* Ta in hcp Ru at the symmetric tilt grain boundary with boundary plane (11-21) and rotation axis [1-100], substituting on the most open Ru site, one solute atom per 0.84 nm²: r2SCAN (remark: this method missed its lab check) segregation energy from a substitutional site in bulk Ru (negative if bound) -0.34 eV